Calculated properties

crystal  case  functional  remark  (+2/+1) charge transition level above the VBM of 4H-SiC [eV]
near-interface C dangling bond (3 × Si back bonds) with NH2 added, SiO2 on polar 4H-SiC faces  1.0 Å into the 4H-SiC from interface 2, the C face, (000-1), of 4H-SiC against SiO2  hybrid DFT (HSE06)  one site in one model; one charge is only metastable; a lower structure may be missing; the defect moves or rebonds away from this site; its depth differs with its charge; this method missed its lab check  -0.40